First-principles data

r2SCAN+rVV10 predicts that Sr<sub>2</sub>In<sub>3</sub>Bi<sub>2</sub> in No. 12 has a strontium 4d density of states at the Fermi energy per eV per strontium atom of 0.28, an indium 5s density of states at the Fermi energy per eV per indium atom of 0.12, an indium 5p density of states at the Fermi energy per eV per indium atom of 0.36, a bismuth 6s density of states at the Fermi energy per eV per bismuth atom of 0.045 and a bismuth 6p density of states at the Fermi energy per eV per bismuth atom of 0.32.
r2SCAN predicts that ZrPd<sub>7</sub>Sn<sub>2</sub> in No. 139 has a DOS at E<sub>F</sub> with SOC of 0.30 per eV per atom.